{"compound": "gas-phase dissociative electron attachment e⁻ + IrCp(NMe3) → Ir(NMe3) + Cp⁻", "method": "PBE0-D3(BJ)//ωB97X-D3(BJ)", "remark": "not checked against measurements", "thermochemical threshold at 0 K [eV]": 1.77}
{"compound": "rhodium acetylacetonate, Rh(acac)3, on clean Cu(111)", "system": "adsorbed without dissociation, 0.67/nm²", "method": "r2SCAN+rVV10", "remark": "this method missed its lab check", "adsorption energy (negative if bound) [eV]": -0.95}